First-principles data

* barium and molybdenum co-doped ZrO2, antipolar orthorhombic phase (Pbca), at 6.25% and 6.25% of cation sites, respectively, unstressed, disorder represented by a single Zr28Ba2Mo2O64 quasirandom cell: r²SCAN+rVV10 effective coordination number of Ba 7.1, mean bond length of Ba 2.512 Å, effective coordination number of Zr 6.6, mean bond length of Zr 2.149 Å, effective coordination number of Mo 6.3, mean bond length of Mo 1.972 Å